Computed values

| crystal | symmetry | case | theory | remark | result |
|---|---|---|---|---|---|
| Ba2O3Zn | C2/c, No. 15 | - | G0W0 with the Bethe-Salpeter equation (from r²SCAN) | - | calculated optical gap by G0W0 and the Bethe-Salpeter equation 4.51 eV; energy of the lowest direct exciton by G0W0 and the Bethe-Salpeter equation 4.51 eV; calculated binding energy of the exciton that the optical gap counts 0.36 eV |
| LaO3 | Cmcm, No. 63 | - | r²SCANh | the magnetic order is undecided | net magnetic moment 0.00 μB/atom |
| crednerite (CuMnO2) | - | - | r²SCAN+U with independent particles and r²SCAN+U's gap | - | spread of the onset of absorption between polarisations 0.16 eV; electronic permittivity by independent particles 6.84; absorption coefficient at 589 nm 12.54 per μm |
| Li3Sc5Se8 | R-3m | - | r2SCAN meta-GGA | - | volume 20.3 Å³/atom |
| Mg3MnTe4 | P-3m1, No. 164 | - | r²SCANh | - | calculated band gap with spin-orbit coupling 2.09 eV; density 5.08 g/cm³; energy above competing phases 61 meV/atom |
| AlN2Ti | R-3m, No. 166 | (10-14) face | r2SCAN meta-GGA | - | surface energy 1.51 J/m2 |
| GePtZr | Pnma, No. 62 | - | r2SCAN meta-GGA | - | formation energy -1.06 eV/atom |
| Se4Sn2Zr | Pbam, No. 55 | - | Boltzmann equation in r²SCAN+rVV10 | - | share of the lattice thermal conductivity that is tunnelling between modes at 300 K by the Boltzmann equation in r2SCAN 8.29 %; mean width of the phonons, as a share of their frequency, at 300 K by the Boltzmann equation in r2SCAN 2.87 %; mean lattice thermal conductivity in r2SCAN with dispersion forces at 300 K 1.2 W/(m K) |
| 4Ha-niobium diselenide | - | - | r²SCAN+rVV10, with independent particles | - | film's extinction coefficient k at 365 nm 1.08; film's refractive index n at 365 nm 3.29 |
| CsMnPrTe3 | Cmcm, No. 63 | (041) face | r²SCAN+rVV10 | - | surface energy 0.40 J/m2 |
| Cu3Si (tricopper silicide) | P63/mmc, No. 194 | - | r²SCAN, from the optical spectrum | - | plasma energy of the free electrons 7.42 eV |
| GdFeO3-type bismuth manganite | - | - | r2SCAN meta-GGA | with spin-orbit coupling | energy above competing phases 65 meV/atom |